{"formula": "tetragonal Hf₃Te₂", "sg": "I4/mmm", "case": "bismuth incorporated on the hafnium sublattice (Bi_{Hf}) (13-fold site), 1 in 15", "xc": "rev-vdW-DF2", "density of states N(E) averaged over approximately EF ± 0.4 eV [states/eV per atom]": 0.556}
{"formula": "tetragonal NiFe₂B₂", "sg": "P4/mbm", "case": "aluminum incorporated on the iron sublattice (Al_{Fe}), 1 in 16", "xc": "r²SCAN", "density of states N(E) averaged over approximately EF ± 0.4 eV [states/eV per atom]": 0.501, "spin polarization near EF [%]": -29.81, "net spin magnetization integrated over the cell [μB]": 34.48, "highest spin magnetic moment among all atomic sites [μB]": 2.303}
{"formula": "tetragonal AgPd₅Si", "sg": "P4/mmm", "case": "lead incorporated on the silver sublattice (Pb_{Ag}), 1 in 4", "xc": "GGA-PBEsol", "density of states N(E) averaged over approximately EF ± 0.4 eV [states/eV per atom]": 0.499}
{"formula": "tetragonal CoUAs₂", "sg": "P4/nmm", "case": "lanthanum incorporated on the uranium sublattice (La_{U}), 1 in 8", "xc": "HSE", "density of states N(E) averaged over approximately EF ± 0.4 eV [states/eV per atom]": 0.359, "spin polarization near EF [%]": -11.83, "net spin magnetization integrated over the cell [μB]": 21.52, "highest spin magnetic moment among all atomic sites [μB]": 1.798}
{"formula": "hexagonal InZnZr₄C₂", "sg": "P6̄m2", "case": "gallium incorporated on the zinc sublattice (Ga_{Zn}), 1 in 4", "xc": "HSE", "density of states N(E) averaged over approximately EF ± 0.4 eV [states/eV per atom]": 0.402}
{"formula": "Ba6GaSb2", "sg": "P31m", "case": "neutral Ga interstitial, 27-atom cell", "xc": "optPBE-vdW", "density of states N(E) averaged over approximately EF ± 0.4 eV [states/eV per atom]": 0.766}
{"formula": "hexagonal AlAuHf", "sg": "P6̄m2", "case": "neutral antisite aluminum on the gold sublattice (Al_{Au}), 36-atom cell", "xc": "SCAN", "density of states N(E) averaged over approximately EF ± 0.4 eV [states/eV per atom]": 0.452}
{"formula": "monoclinic Hf₅C₃Sn₂", "sg": "C2/m", "case": "neutral vacancy on the hafnium sublattice (V_{Hf}) (site 3 of 3), 30-atom cell", "xc": "GGA-PBEsol", "density of states N(E) averaged over approximately EF ± 0.4 eV [states/eV per atom]": 0.308}